First-principles data

α-tin(II) oxide, Au in an interstitial position (Au_i) | DD-RSH-CAM (remark: a lower state may be missing; a further charge may be stable; this method missed its lab check) | highest stable charge q 1 e | minimum stable charge q_min 0.00 e
amorphous SiO2 with 4.1 OH/nm², MoF6 adsorbed on a full inhibitor layer of butylphosphonic acid (bound by BuPO3H2 + OH* → PC4H10O3* + H2O; 3.4 per nm²), less one molecule per cell,, 1.45 nm² cell, gas at 10 Pa | transition-state theory on rev-vdW-DF2//r2SCAN+rVV10 (remark: not checked against measurements; one patch of a glass that a learned potential made; the slab has a lower form; with estimated vibrations) | log10 of the equilibrium fractional coverage by the intact molecule at 400 °C, ignoring reactions -8.6
reconstructed clean β-Si3N4(0001) surface after replacement of 2.7 N atoms per nm² with 3 F each, 1.50 nm² cell | r2SCAN+rVV10 (remark: a rebuilt layer, which a real surface needn't reach; from a provisional projection; this coverage is unstable against its neighbours, or a lower structure was missed) | baseline mean ICOHP per surviving Si–N back bond, prior to modification, surface Si that goes on to bond 1 added F -7.54 eV | mean ICOHP of the intact Si–N back bonds after modification, for surface Si bonded to 1 added F -8.12 eV
InGaZnO4 in the amorphous state, In atom (bonded to 6 O; to 5 O without the defect; 3.71 Å from the defect) at an O vacancy (charge +2; the missing O was bonded to 2 Ga and 1 Zn; nearest metals Ga at 2.1 Å, Zn at 2.2 Å, Ga at 2.6 Å, Zn at 3.0 Å and In at 3.2 Å) | DFT-r2SCAN (remark: such values missed their lab check, which had only other elements; a learned potential made the glass) | ¹¹⁵In NQCC (C_Q) 265 MHz | asymmetry η_Q of the quadrupole coupling tensor 0.87
zinc-blende Si0.5Ge0.5 (F-43m, no. 216), C in an interstitial position (C_i), an ordered alloy, charge +1, C2v symmetry | HSE06 at r2SCAN's lattice | average C–Si bond length (2 bonds of the defect C, 64-site supercell, single k-point) 1.840 angstrom
bcc Mo(110) / I4/mmm Al4Ca(100) junction, listed from the bottom up, matched at 21:3 surface cells, strained by up to 0.8%, each crystal's close-packed rows turned from the last one's by 9° | DFT-PBEsol (remark: the same calculation in r2SCAN missed its lab check; an idealized interface) | work of adhesion between lower Mo and upper Al4Ca 3.29 J/m2
RhF + F⁻ channel of DEA to gaseous RhF2 | r2SCAN-D4//ωB97X-D3(BJ) (remark: not checked against measurements; an electronic state is unsure) | minimum energy thermochemically required for the reaction at 0 K 1.33 eV
breaking of the Si-N bond by OH⁻(aq) in SiN_x modeled as the cluster Si(OH)3-NH2, 4 further explicit waters, etchant at 1 mol/L, associative path | DLPNO-CCSD(T)/CBS//B3LYP-D4 plus ωB97M-V/SMD solvation (remark: this method missed its lab check; ωB97M-V's Si-N barriers are far below those from measured etch rates) | Gibbs energy of activation at 25 °C taken as the largest increase from the reactants or any preceding minimum 49.4 kJ/mol | base-10 logarithm of the per-bond Eyring rate in s⁻¹ at 25 °C and an etchant concentration of 1 mol L⁻¹ 4.1
LaNiSi2 (lanthanum nickel silicide) (Cmcm, no. 63), r2SCAN structure, axes c < a < b | LAK | specific Sharvin conductance, (001) plane 0.594 ×10¹⁵ S/m² | specific Sharvin conductance, (100) plane 0.494 ×10¹⁵ S/m² | specific Sharvin conductance, (010) plane 0.364 ×10¹⁵ S/m² | specific Sharvin conductance, (110) plane 0.491 ×10¹⁵ S/m² | specific Sharvin conductance, (101) plane 0.533 ×10¹⁵ S/m² | specific Sharvin conductance, (011) plane 0.585 ×10¹⁵ S/m²
4H-carborundum (P63mc, no. 186), Ni in an interstitial position (Ni_i) | DD-RSH-CAM (remark: a lower state may be missing; this method missed its lab check on levels) | 300 K emission peak width (FWHM) for capture of a CBM electron by the +1 charge state 0.45 eV
O interstitial in amorphous In2O3, at a site where it rests at charge 0 as a peroxide ion, with O bonded to In at 2.15 Å, In at 2.40 Å, and O bonded to In at 2.20 Å, In at 2.23 Å, In at 2.26 Å | DD-PBE0 (remark: a learned potential made the glass; not checked against measurements, and a related check on crystals missed; one site in one model) | (0/2−) level's depth below the conduction band minimum 0.68 eV | (0/2−) level relative to the valence band maximum 1.86 eV
diamond cubic Si (Fd-3m), Al on Si's site next to As on Si's site, in its lowest form at each charge | DD-r2SCAN | V_rel (q = 0) 6.8 Å3 | slope of the defect formation energy versus biaxial strain in the (001) plane (tensile positive) for charge state 0 -54 meV/% | rate of change of the formation energy with uniaxial-stress tensile strain along [110], q = 0, lowest value over orientations -27 meV/% | highest slope of formation energy vs. tensile strain among defect orientations, uniaxial stress along [110], charge 0 -23 meV/%
vapor-phase conversion of WF6 and SiCl4 into WClF5 and SiCl3F by exchange of ligands | ωB97X-D3(BJ) | reaction entropy change ΔS at 298 K and a pressure of 1 bar 25.6 J/(mol K) | zero-point energy correction to the reaction enthalpy 0.4 kJ/mol
SiN adsorbed on Si-terminated MnP-type RhSi(011) (axes b < a < c) | rev-vdW-DF2 | smallest bond length between N of the adsorbate and Si of the surface 1.73 angstrom | smallest bond length between N of the adsorbate and Rh of the surface 2.25 angstrom | smallest bond length between Si of the adsorbate and Rh of the surface 2.40 angstrom | shortest Si-Si bond length at the adsorbate/surface interface 2.68 angstrom | d_N–Si of the adsorbed species 1.72 angstrom
CH3CHCH2* → CH3CCH2* + H* on the Al-terminated RuAl(100) surface | harmonic transition-state theory on r2SCAN+rVV10//rev-vdW-DF2 (remark: the same calculation in rev-vdW-DF2 missed its lab check on barriers) | log10 k_f(200 °C) in s⁻¹ 4.4 | log10 k_f(300 °C) in s⁻¹ 5.8 | log10 k_f(400 °C) in s⁻¹ 6.8 | log10(k_rev/s⁻¹) at 300 °C, per site at unit coverages 8.7 | log10 of the probability of reaction per surface impingement from the gas at 300 °C -5.3
layered hexagonal (held flat) GaN with Sr on 8.33% of the cation sites and Ti on 8.33% of the cation sites, stress-free, one quasi-random Ga40Sr4Ti4N48 cell | DFT-PBEsol (remark: not checked against measurements) | energy relative to the wurtzite-type (B4) structure 364.3 meV per formula unit